Calculated properties

ScMo2C2H [#71] was studied in PBEsol, where its density ρ equals 6.95 g/cm^3, its energy above the convex hull of competing phases equals 1 meV atom⁻¹ and its DOS at E_F equals 0.47 per eV per atom.
Within r²SCAN+U, CrHfSbO6 [#30] is found to have a density ρ of 7.36 g/cm^3 and an energy above the convex hull of competing phases of 46 meV atom⁻¹.
Within r2SCAN, Fe2Cr3O12 [#14] is found to have a density ρ of 3.15 g/cm^3, an energy above the convex hull of competing phases of -47 meV atom⁻¹ and an atomisation energy per atom of 4.90 eV atom⁻¹.
Within r2SCAN, ZnGa3GeP5 [#20] is found to have a density ρ of 4.15 g/cm^3, an energy above the convex hull of competing phases of 3 meV atom⁻¹ and an atomisation energy per atom of 3.51 eV atom⁻¹.